amorphous SiO<sub>2</sub> with 4.1×10¹⁴ OH/cm², reaction [C4H9O3P]H* + Hf(NEtMe)4 → [C4H9O3P]Hf(NEtMe)3* + HNEtMe (Hf(NEtMe)4 = tetrakis(ethylmethylamido)hafnium) at a full inhibitor layer of butylphosphonic acid (bound by BuPO3H2 + OH* → PC4H10O3* + H2O; 3.4 per nm²), 10 Pa gas pressure, 1.45 nm² cell by transition-state theory on optB88-vdW//r2SCAN+rVV10 (remark: not checked against measurements; from a constrained structure, not a true saddle; one patch of a glass that a learned potential made; the slab has a lower form; the top may be a constrained point on the way into the layer; with estimated vibrations) → k<sub>B</sub> T² d ln k/dT for the reaction from the adsorbed state at 250 °C 0.79 eV, log10 of the rate constant from the adsorbed state in s⁻¹ at 250 °C 1.5, log10 of the reaction probability per impingement at T = 250 °C -6.8
amorphous HfO<sub>2</sub> with 6.7×10¹⁴ OH/cm², HfI4 adsorbed on a full inhibitor layer of butylphosphonic acid (bound by BuPO3H2 + OH* → PC4H10O3* + H2O; 3.3 per nm²), less one molecule per cell,, A = 1.19 nm² per cell by r2SCAN+rVV10 (remark: not checked against measurements; one patch of a glass that a learned potential made) → molecular ΔE<sub>ads</sub> (negative for binding) -1.53 eV
CoAl intermetallic [Pm-3m], unsupported nanowire of diameter 1.74 nm with its axis along [100], made, wire stoichiometry Al<sub>30</sub>Co<sub>30</sub>, 60 atoms in the 1D unit cell, temperature 300 K, axial current flow by r2SCAN on rescaled PBEsol geometries (remark: not checked against measurements; the k-mesh may miscount a channel) → ballistic conductance 14.4 G₀, area-normalized ballistic conductance 0.467 ×10¹⁵ S/m², per-area ballistic conductance ratio (G/A)/(G/A)_bulk 1.12, CRTA conductivity divided by the bulk value at identical τ 0.913, fraction of the ballistic conductance carried by the more conductive spin channel 50 %
wurtzite GaN doped with 16.7% Lu on the cation sites, (0001)-oriented film at +2% epitaxial strain, biaxial, one Ga<sub>40</sub>Lu<sub>8</sub>N<sub>48</sub> special quasirandom structure, uniform switching through the hexagonal layered (h-BN-type) phase by r2SCAN+rVV10 → volume per cation at the transition state 23.28 Å^3, (c/a)_TS 1.455, calculated energy gap (at the transition state) 1.80 eV
gaseous GaMe(SMe), name: (methanethiolato)(methyl)gallium by ωB97M-V without VV10//ωB97X-D3(BJ) (remark: not checked against measurements) → average static electronic dipole polarizability 13.0 Å^3
elementary step Al(CH<sub>3</sub>)I* + * → Al(CH<sub>3</sub>)* + I* on Mo(111) by harmonic transition-state theory on RPBE//rev-vdW-DF2 (remark: no saddle, as the path falls straight to the products) → lg(k<sub>fwd</sub>/s⁻¹) at 200 °C 11.6, lg(k<sub>fwd</sub>/s⁻¹) at 300 °C 11.7, lg(k<sub>fwd</sub>/s⁻¹) at 400 °C 11.9, log₁₀(k_−1/s⁻¹), reverse step, per site with θ = 1 for each reacting adsorbate, T = 300 °C 7.1
acid hydrolysis of the Si–N bond in the silicon nitride cluster model Si(NH<sub>2</sub>)<sub>2</sub>(OH)-N(SiH<sub>3</sub>)<sub>2</sub> by H<sub>3</sub>O⁺ in aqueous solution, 3 extra explicit H2O, [etchant] = 1 M, associative pathway by ωB97M-V/SMD//B3LYP-D4 (remark: this method missed its lab check) → electronic energy of the adduct (third intermediate) referenced to the infinitely separated reactants -130.5 kJ mol⁻¹, electronic energy of the fourth transition state relative to the separated reactants (3 H transfers) -79.6 kJ/mol, ΔE<sub>el</sub> for separated reactants → Int4 (adduct) -140.3 kJ mol⁻¹, electronic energy ΔE of transition state 5 (Si–N scission) with respect to the free reactants -128.2 kJ mol⁻¹, electronic energy of the post-reaction complex with respect to the separated reactants -183.5 kJ mol⁻¹
isolated neutral Se–Bi diatomic system, lowest-energy electronic solution found, vs. two non-interacting atoms by scalar-relativistic Hartree-Fock (remark: not checked against measurements; lacks spin-orbit coupling, which matters here) → pair interaction energy at an interatomic distance of 1.1 Å 163.8 eV, pair interaction energy at an interatomic distance of 1.2 Å 107.9 eV, pair interaction energy at an interatomic distance of 1.3 Å 72.07 eV, pair interaction energy at an interatomic distance of 1.4 Å 48.37 eV, pair interaction energy at an interatomic distance of 1.5 Å 32.28 eV, pair interaction energy at an interatomic distance of 1.6 Å 21.22 eV
wurtzite AlN doped with 33.3% Y on the cation sites, (0001) film, equibiaxial strain -3%, one SQS realization, cell contents Al<sub>32</sub>Y<sub>16</sub>N<sub>48</sub> by r2SCAN (remark: not checked against measurements) → static relative permittivity ε<sub>r</sub> normal to c at constant strain 10.47, clamped static relative permittivity along the c axis 12.27
aqueous cleavage of the Si-N bond of Si(OH)2-NH in the ring Si(OH)2NH(SiH2NH)2 (a cluster model of silicon nitride) by F⁻, 3 extra explicit H2O, [etchant] = 1 M, associative pathway by ωB97M-V/SMD//B3LYP-D4 (remark: this method missed its lab check; ωB97M-V's Si-N barriers are far below those from measured etch rates) → largest free energy barrier at 25 °C measured from the reactants or any preceding minimum 68.6 kJ mol⁻¹, log10 of the pseudo-first-order Eyring rate constant per bond in s⁻¹ at 25 °C and 1 mol/L etchant 0.8, Eyring log(k<sub>2</sub>/M⁻¹ s⁻¹) per bond at 25 °C and infinite dilution 0.8
Rh, vacancy–Ru complex (V<sub>Rh</sub>–Ru<sub>Rh</sub>), minimum-energy geometry along the jump path by RPBE (remark: a rival form or path lies close; the same calculation in PBEsol missed its lab check) → triply degenerate eigenvalue of the elastic dipole tensor (> 0 for dilatation of the crystal) -7.8 eV
O<sub>4</sub>SiZr [I4<sub>1</sub>/amd], vacancy on the Zr sublattice, charge -4, atom: Si with 4 O at 1.58 to 1.66 Å, 3.0 Å from the defect by r2SCAN → Si Bader charge q (ground state) 3.19 e, defect-induced change in the Bader charge on silicon 0.00 e
Cl<sub>2</sub> on the bare tantalum (110) surface, coverage 0.81 per nm², reacted: split into 2 × Cl (on Ta), 1 Cl-Cl bond opened by RPBE → shortest Cl-Ta bond length between adsorbate and surface 2.61 angstrom
orthorhombic (oIII, Pca2_1) Hf<sub>0.25</sub>Zr<sub>0.75</sub>O<sub>2</sub> with 1.56% of its oxygen sites left vacant without charge compensation, relaxed lattice parameters and positions (zero stress), one Zr<sub>24</sub>Hf<sub>8</sub>O<sub>63</sub> SQS, no configurational averaging by HSE06 (remark: not checked against measurements) → polycrystalline bulk modulus in the Hill approximation 209 GPa, G<sub>H</sub> 111 GPa
reaction Sc(acac)* → Sc(CH3C(O)CHC(CH2)O)* + H* on Sc/Si-terminated ScSi(010) (axes c < a < b), acac: acetylacetonate by harmonic transition-state theory on RPBE//rev-vdW-DF2 (remark: the program warned about an electronic state; the barrier may be too low, as DFT didn't follow the whole path) → lg(k<sub>fwd</sub>/s⁻¹) at 200 °C 3.5, lg(k<sub>fwd</sub>/s⁻¹) at 300 °C 5.1, lg(k<sub>fwd</sub>/s⁻¹) at 400 °C 6.2, log₁₀(k_−1/s⁻¹), reverse step, per site with θ = 1 for each reacting adsorbate, T = 300 °C 11.3
isolated neutral V–Kr diatomic system, interaction energy as a fraction of the bare internuclear repulsion, lowest state identified by scalar-relativistic r2SCAN (remark: not checked against measurements; r2SCAN's free V atom has a configuration that isn't the lowest in CCSD(T)) → screening function at an interatomic distance of 1.5 Å 0.00222, screening function at an interatomic distance of 1.6 Å 0.00161, screening function at an interatomic distance of 1.8 Å 0.000808, screening function at an interatomic distance of 2 Å 0.000385, screening function at an interatomic distance of 2.2 Å 0.000172, screening function at an interatomic distance of 2.4 Å 7.16e-05
unmodified TiN (100) surface, ordered monolayer of the amine C12H27N (R-NH2 → RNH2*, R = dodecyl), 4.48 × 10¹⁴ molecules/cm², 2 per cell by optB88-vdW on rev-vdW-DF2 geometries (remark: this kind of calculation missed its lab check; such changes were mostly too negative; noisy by about 0.05 eV) → change in work function after coating (Δφ) -1.65 eV
the gas-phase reaction Co(CO)3 → Co(CO)2 + CO by a collision-limit estimate on PBE0-D3(BJ) (remark: not checked against measurements) → log10 of the upper limit to the high-pressure-limit rate constant (s⁻¹) at 200 °C 2.3, log10 of the upper limit to the high-pressure-limit rate constant (s⁻¹) at 300 °C 4.9, log10 of the upper limit to the high-pressure-limit rate constant (s⁻¹) at 400 °C 6.7
Pd2Si [P-62m], free-standing 0.45 nm diameter [0001] nanowire, 4 atoms per repeat, as Pd2Si2, in a competing spin state with moments of up to 0.14 μB that sum to 0.5 μB by r2SCAN (remark: partly reconstructed from the ideal cut) → energy above the non-magnetic state per 4-atom cell 0.055 eV
clean (0001) surface of cobalt, reaction [C6H5N]H* + Ru(EtCp)2 → [C6H5N]Ru(EtCp)* + EtCpH (Ru(EtCp)2 = bis(ethylcyclopentadienyl)ruthenium) at a full inhibitor layer of aniline (bound by aniline → C6H6N* + ½ H2; 2.0 per nm²), A = 1.47 nm² per cell by r2SCAN+rVV10 → Bader charge on the reacting N atom in the transition state -1.24 e, Bader charge on the reacting H atom in the transition state 0.24 e, Bader charge on the reacting Ru atom in the transition state 0.82 e, Bader charge on the reacting C atom in the transition state -0.13 e
amorphous phase of Si<sub>4</sub>O<sub>5</sub>N<sub>2</sub>, one HCl molecule, closest guest–host pair H···O at 2.05 Å, in one cell's bottleneck, bounded by a ring of 7 Si, 1 N and 6 O and centred 2.02 Å from the nearest atom of the glass without the guest by r2SCAN+rVV10 (remark: not checked against measurements; a learned potential made the glass; for the intact gas, which may also react with the glass) → E<sub>TS</sub> − E<sub>gas</sub> for permeation (TS: highest point of the easiest path through the glass, gas: free-gas reference state) 2.83 eV, energy barrier for diffusion along the easiest path through the glass (highest point minus lowest-energy site) 3.32 eV, zero-point energy correction to the permeation barrier 0.10 eV
gas-phase dissociation Htfac → CH3C(O)CHCCF3 + OH, parent molecule: trifluoroacetylacetone (enol) by ωB97M-V//ωB97X-D3(BJ) (remark: not checked against measurements) → BDE(0 K) 5.19 eV
InGaZnO<sub>4</sub> (indium gallium zinc oxide) [P2/m], Re at the Ga position, Ga and Zn ordered in rows, charge +3, spin 1/2, about Cs symmetry, nucleus: Zn with 4 O at 1.91 to 2.10 Å, 3.34 Å from the atom with the most spin, mean of 2 alike by DD-PBE0 on HSE06 geometries → C<sub>Q</sub>(⁶⁷Zn) 19.9 MHz, local spin population from Voronoi analysis 0.001 electrons
(2×2) phase of fcc-site O on Ir(111) at 1/4 ML coverage, C atom (bonded to N and 2 C; C-N 1.36 Å, C-C 1.40 to 1.41 Å) of intact adsorbed benzotriazole, surface coverage 0.98 nm⁻² by r2SCAN+rVV10 → height z (z = 0 at the top heavy atom of the adsorbate-free surface) 2.9 angstrom